Calculated properties

compound & system & functional & remark & result \\
\hline
hydroxylated monoclinic HfO2(-111), with 2.3 terminal OH and 2.3 bridging OH per nm² & C atom (bonded to N and 3 C; one of 2 alike) of intact adsorbed W(NtBu)2(NMe2)2, coverage 0.57 per nm² & PBEsol ΔSCF on r2SCAN+rVV10 geometries & not checked against measurements; at best metastable, as a reacted form is lower & core-level C 1s binding-energy shift (relative to C bonded to N and 3 C in gaseous W(NtBu)2(NMe2)2) 0.07 eV \\
amorphous SiO$_2$ bearing 4.1 fluorine atoms per square nanometer & C atom (in CF2; bonded to 2 F, and to O and Si of the surface) of reacted CF2 (inserted into a surface Si-O bond), adsorbate coverage of 0.69 per nm² & HSE06 ΔSCF on r2SCAN+rVV10 geometries & not checked against measurements; one small patch, and a learned potential made the glass; the surface is metastable, as it has a lower form; other products may be lower & XPS chemical shift of C 1s vs. C bonded to 2 F in CF$_2$(g) -1.66 eV \\